DFT results

Crystal, Case, Theory, Remark, Result
fluorine-on-oxygen substitutional defect in amorphous indium-gallium-zinc oxide (In:Ga:Zn molar ratio of 1:4:1), O site originally coordinated by two Ga at 1.82 and 1.83 Å and one Zn at 2.02 Å, HISS, a learned potential made the glass; not checked against measurements; one site in one model, reaction energy ΔE for V_O (charge 0) + ½F2 → filled site (charge +1) with E_F at the conduction band minimum (negative if favourable) -3.72 eV; reaction energy ΔE for V_O (charge +2) + ½F2 → filled site (charge +1) with E_F at the conduction band minimum (negative if favourable) -5.75 eV
Cl on O's site in amorphous In-Ga-Zn oxide (In:Ga:Zn = 3:1:1), "at an O site originally bonded to In at 2.06 Å, In at 2.06 Å, In at 2.17 Å", HSE06 (relaxed in HSE06), a learned potential made the glass; not checked against measurements; one site in one model, reaction energy ΔE for V_O (charge 0) + ½Cl2 → filled site (charge +1) with E_F at the conduction band minimum (negative if favourable) -1.59 eV
nitrogen substituting for oxygen in amorphous InGaZnO4 generated with a cooling rate of 3 K/ps, "oxygen site, original nearest neighbors: Zn 1.99 Å, In 2.03 Å, In 2.05 Å", HISS, "a learned potential made the glass; not checked against measurements, and a related check on crystals missed; one site in one model", reaction energy ΔE for V_O (charge 0) + ½N2 → filled site (charge -1) with E_F at the conduction band minimum (negative if favourable) 0.49 eV; reaction energy ΔE for V_O (charge +2) + ½N2 → filled site (charge -1) with E_F at the conduction band minimum (negative if favourable) -0.98 eV
F on O's site in amorphous In-Zn oxide (In:Zn = 2:1), "at an O site originally bonded to Zn at 1.89 Å, Zn at 1.98 Å, In at 2.15 Å, In at 2.18 Å", DD-PBE0, a learned potential made the glass; not checked against measurements; one site in one model, reaction energy ΔE for V_O (charge +2) + ½F2 → filled site (charge +1) with E_F at the conduction band minimum (negative if favourable) -3.51 eV